* Ni4GeSi3 (space group R3), +1% biaxial strain in the (0001) plane, other dimensions held: PBE mean density of states in a window of roughly ±0.2 eV centred on EF 0.348 states/eV per atom
* IrRhO₄ (space group No. 65), at a pressure of 12 GPa: PBEsol mean density of states in a window of roughly ±0.2 eV centred on EF 0.476 states/eV per atom
* CuAl (space group No. 123): PBEsol mean density of states in a window of roughly ±0.2 eV centred on EF 0.335 states/eV per atom
* RhCuAl4 (space group P4/mmm): PBE mean density of states in a window of roughly ±0.2 eV centred on EF 0.446 states/eV per atom
* cubic MoC: r2SCAN mean density of states in a window of roughly ±0.2 eV centred on EF 0.621 states/eV per atom, Fermi-surface average of vF 6.048 10⁵ m/s
* Al₃Cu₄ (space group No. 12), -2% (001) biaxial strain: r2SCAN mean density of states in a window of roughly ±0.2 eV centred on EF 0.227 states/eV per atom, E_strain 5.858 meV per atom, mean in-plane stress (negative in compression) -4.173 GPa
* AlIn₂AsSb₂ (space group No. 156), +1.6% (0001) biaxial strain, out-of-plane dimension fixed: PBE (remark: doubtful) mean density of states in a window of roughly ±0.2 eV centred on EF 0.054 states/eV per atom
* GaS (space group No. 194), initial structure: NiAs type: PBE+D3(BJ) mean density of states in a window of roughly ±0.2 eV centred on EF 0.284 states/eV per atom, Fermi-surface average of vF 8.331 10⁵ m/s, ΔE (vs. P63/mmc phase) 246.6 meV per atom
* eta-Cu2In (space group P63/mmc), on the lattice of Ni2In: PBE mean density of states in a window of roughly ±0.2 eV centred on EF 0.178 states/eV per atom
* HfTaTi2Si4 (space group Pmm2), at 9 GPa: RPBE mean density of states in a window of roughly ±0.2 eV centred on EF 0.547 states/eV per atom
* TiMn₂AuO₄ (space group No. 47): LDA (VWN) mean density of states in a window of roughly ±0.2 eV centred on EF 0.229 states/eV per atom, spin polarisation of the electronic states near the Fermi level -61.38 %, max. atomic spin moment ms 4.153 μ_B
* PtFe₂ (space group No. 155), at the lattice parameters of Ru₂Pt: PBEsol mean density of states in a window of roughly ±0.2 eV centred on EF 1.169 states/eV per atom, spin polarisation of the electronic states near the Fermi level -68.72 %, max. atomic spin moment ms 2.773 μ_B